Crystal & Symmetry & System & Method & Remark & Result & measured \\
\hline
dissociation of VO(NH$_{2}$) into V(NH$_{2}$) and O in the gas phase & - & - & r²SCAN-D4//ωB97X-D3(BJ) & not checked against measurements & bond dissociation energy (BDE) at 0 K 6.34 eV & - \\
silicon-I & - & Co$_{\mathrm{i}}$ & r²SCAN with HSE06 band edges & a lower state may be missing; less sure for a partly filled d or f shell; a charge may not be stable & (0/−) defect level above the top of the valence band 1.07 eV; (0/−) defect level below the bottom of the conduction band 0.07 eV & Si (Fd-3m): defect level below the conduction band = 0.4 eV (for Co, acceptor, assigned to interstitial Co, site assignment unconfirmed) \\
gaseous nHexNH2 & - & name: hexylamine & binary-encounter-Bethe (BEB) theory on Hartree-Fock orbitals with an ωB97M-V threshold & not checked against measurements & k$_{iz}$ (Maxwellian, T$_{e}$ = 2 eV) 3e-16 m³/s; k$_{iz}$ (Maxwellian, T$_{e}$ = 3 eV) 2.7e-15 m³/s; k$_{iz}$ (Maxwellian, T$_{e}$ = 5 eV) 2e-14 m³/s; k$_{iz}$ (Maxwellian, T$_{e}$ = 10 eV) 1.2e-13 m³/s & - \\
CHCCHCCH* dissociation to CHCCHCC* + H* on the IrAl(110) surface exposing both Al and Ir & - & - & rev-vdW-DF2 & this method missed its lab check; a much lower path may exist & activation energy from the adsorbed reactant 1.25 eV & - \\
Si-rich antiphase boundary on (0 0 1) with displacement vector 1/3[0 0 1] in C11b MoSi2 & - & - & r2SCAN & - & largest interstitial void radius (void center to nearest nucleus) 1.76 Å & - \\
zirconium nitride & Fm$\bar{3}$m & Ag$_{\mathrm{Zr}}$ & r2SCAN & - & Bader charge on Ag 0.45 e; local magnetic moment on Ag 0.0 μ_B; defect relaxation volume 2.5 Å³; d$_{min}$(Ag-N) 2.42 Å & - \\
atomic H adsorbed on Si-terminated C54-TiSi2(111) precovered with 3.7 N(CH3)2 per nm² & - & periodic surface cell of 1.36 square nanometres & r²SCAN+rVV10//rev-vdW-DF2 & the same calculation in rev-vdW-DF2 missed its lab check on clean surfaces & reaction energy of formation from gaseous H$_{2}$ -0.46 eV; change in adsorption energy relative to the clean surface (positive = weaker binding) -0.15 eV & - \\
amorphous InGaZnO$_{4}$ cooled from the melt at 270 K/ps & - & Ga atom (bonded to 4 O; 2.50 Å from the defect) at interstitial H (charge -1; as H on metal; nearest metals Ga at 1.7 Å, Ga at 1.8 Å, Ga at 2.5 Å, In at 2.8 Å and Ga at 3.2 Å) & r2SCAN & such values missed their lab check; a learned potential made the glass; usually not the lowest form at this charge; includes a lasting rearrangement of the glass & C_Q(⁷¹Ga) 19.2 MHz; asymmetry parameter of the nuclear quadrupole interaction 0.56 & - \\
clean Mo(110) & - & reaction Ru(EtCp)(dmpd) → C14H19Ru* + H* (by C-H scission; Ru(EtCp)(dmpd) = (2,4-dimethylpentadienyl)(ethylcyclopentadienyl)ruthenium), 1.12 nm² periodic slab model & rev-vdW-DF2//r²SCAN+rVV10 & r2SCAN+rVV10 missed its lab check on barriers; a lower path may exist; crowded by its periodic images; the adsorbed molecule has a nearly broken bond & surface reaction barrier starting from the adsorbed state 0.72 eV & - \\
the gas-phase dissociative electron attachment e⁻ + In(NH2)3 → In(NH2)2⁻ + NH2 & - & - & r²SCAN-D4//ωB97X-D3(BJ) & not checked against measurements & thermodynamic threshold (T = 0 K) 1.05 eV & - \\
Co/Si-terminated CoSi(100) with adsorbed CH$_{3}$NCHC & - & - & r²SCAN+rVV10//rev-vdW-DF2 & the same calculation in rev-vdW-DF2 missed its lab check; the slab's lower magnetic state isn't used & ΔE$_{f}$ (vs. CH$_{4}$(g), NH$_{3}$(g), H$_{2}$(g)) 3.25 eV & - \\
clean (0001)-oriented α-Al$_{2}$O$_{3}$ surface & - & surface Al atom (bonded to 3 O, and to N of the adsorbate; 0.3 Å above the adsorbate-free surface's top heavy atom) beside intact adsorbed NMe3, coverage = 0.73/nm2 & r²SCAN ΔSCF on r²SCAN+rVV10 geometries & its calibration, in a metal, may not carry over & Al 2p3/2 core-level binding energy (CLBE, from the surface's pre-adsorption vacuum level, aligned to one measured peak) 78.12 eV & - \\
SiO$_{2}$ on fully strained Si$_{0.5}$Ge$_{0.5}$(001) (a$_{∥}$ = a_Si) & - & Si dangling bond (backed by two Si and one Ge, a centre of the Pb family) with B in place of the Si near the interface, at a depth of 0.9 Å in the Si$_{0.5}$Ge$_{0.5}$ from interface 1 & r2SCAN & one site in one model; not checked against measurements & passivation reaction energy (negative if exothermic) exchanging atoms with α-rhombohedral B and Si (Fermi level at mid-gap of Si0.5Ge0.5) 0.09 eV & - \\
bare NiAl(110) slab & - & reaction aniline → C6H6N* + H* (by C-H scission), surface cell area 0.92 nm², p = 10 Pa & transition-state theory on optB88-vdW//r²SCAN+rVV10 & r2SCAN+rVV10 missed its lab check on sticking probabilities; with estimated vibrations & log k (base 10, k in s⁻¹) for the surface reaction from the adsorbed state at 250 °C 0.9 & - \\
α-cristobalite SiO2(101) with 4.9 single silanols per nm² & - & reaction O-SiH(NMe2)2* + O3 → O-SiH(NMe2)(NMeCH2-OOOH)* (oxidant's insertion; following O-H* + SiH(NMe2)3 → O-SiH(NMe2)2* + HNMe2; the grafted Si is bonded to one O of the surface), 1.63 nm² cell & HSE06-D3(BJ)//r²SCAN+rVV10 with a ωB97M-V cluster correction & not checked against measurements; a higher saddle may lie on the way; one determinant describes ozone poorly; the saddle covers only a later part of the step; the saddle may be that of another motion & activation energy from the start of the reaction path -0.10 eV; activation energy of the reverse reaction 0.97 eV; max(E$_{j}$ − E$_{i}$) over all states i and later states j of the reaction path 0.00 eV & - \\
rutile germanium dioxide & P4$_{2}$/mnm & Cl$_{\mathrm{i}}$ migration, path: the lowest for long-range travel along one line, charge +1 & PBEsol & not checked against measurements & barrier height for migration 0.50 eV & - \\
wurtzite-type Al$_{0.67}$Sc$_{0.33}$N with magnesium substituted on 2.08% and titanium on 2.08% of the cation sites & - & zero stress, single Al$_{30}$Sc$_{16}$TiMgN$_{48}$ SQS, monodomain state & PBEsol & the same calculation in r2SCAN+rVV10 missed its lab check & piezoelectric strain constant d$_{33}$ 35.2 pm/V; piezoelectric strain constant d$_{31}$ -12.3 pm/V; piezoelectric strain constant d$_{15}$ -2.4 pm/V; effective piezoelectric coefficient d33,f of a clamped film along c 16.40 pm/V & - \\
amorphous TiO$_{2}$ surface bearing 4.1 OH groups per nm² & - & reaction O-H* + Mo(NtBu)2(NMe2)2 → O-Mo(NtBu)(NHtBu)(NMe2)2* (Mo(NtBu)2(NMe2)2 = bis(tert-butylimido)bis(dimethylamido)molybdenum), 1.46 nm² periodic slab model & HSE06-D3(BJ)//r²SCAN+rVV10 & r2SCAN+rVV10 missed its lab check on barriers; one patch of a glass that a learned potential made & surface reaction barrier starting from the adsorbed state 0.29 eV; transition-state level, with the zero of energy at the separated reactants -1.53 eV & - \\
gas-phase dissociative electron attachment e⁻ + Si(iPr)F3 → Si(iPr)F2 + F⁻ & - & - & CCSD(T)//ωB97X-D3(BJ) & not checked against measurements & thermodynamic threshold (T = 0 K) 3.73 eV & - \\
non-crystalline In-Zn oxide of metal composition In:Zn = 2:1 & - & O atom (bonded to 3 In; 1.87 Å from the defect) at interstitial H (charge -1; as a hydroxyl; nearest metals Zn at 2.5 Å, Zn at 2.6 Å, In at 2.6 Å, In at 2.6 Å and In at 2.8 Å) & HSE06 on r²SCAN geometries & such values missed their lab check; a learned potential made the glass; it may ionize in a larger cell; metals trap two of the electrons, and in HSE06 such forms are almost never as stable as charge +1; includes a lasting rearrangement of the glass & electric quadrupole coupling constant C_Q of the O-17 nucleus 4.17 MHz & - \\
the gas-phase dissociative ionization e⁻ + MoO(acac) → MoO + acac⁺ (rearranged) + 2 e⁻ & - & acac: acetylacetonato & ωB97M-V//ωB97X-D3(BJ) & not checked against measurements; a ground state's spin is unsure & thermodynamic threshold (T = 0 K) 13.38 eV & - \\
the gas-phase reaction CuO → Cu + O & - & - & a collision-limit estimate on ωB97M-V//PBE0-D3(BJ) with Lindemann falloff & not checked against measurements & lg(k$_{upper}$ / s⁻¹) at 300 °C, 100 Pa of N$_{2}$ -18.7 & - \\
an extra H atom in amorphous Ru50Ta50 & - & mean over cells, without zero-point energy & RPBE on rescaled r²SCAN geometries & the same calculation in r2SCAN missed its lab check on diffusion barriers; a learned potential made the glass & solution energy per atom at the most stable site relative to H$_{2}$ gas -0.16 eV & - \\
reactant complex (RC) of the protolysis TiBr$_{4}$(g) + HCOOH(g) → Ti(HCOO)Br$_{3}$(g) + HBr(g) & - & spin singlet & ωB97X-D3(BJ) & - & d(H–Br) for the bond formed by the reaction 2.23 Å; H-Br Mayer bond order (bond formed by the reaction) 0.14 & - \\